Simulation summary

- monoclinic HfO2 (P21/c), Cu on Hf's site, net spin 2 μB at charge -1 and 1 μB at charge -2, in a metastable form at charge -1: DD-r2SCAN (remark: from an extrapolated curve; such barriers missed their lab check, and real ones can be far lower) classical activation energy for electron capture at charge -1, from the CC diagram 1.90 eV